Calculated properties

Cs2WO(O2)F4 (Cmc2_1) by r2SCAN+rVV10 => hole self-trapping energy 1.45 eV, depth of the self-trapped hole's level 2.99 eV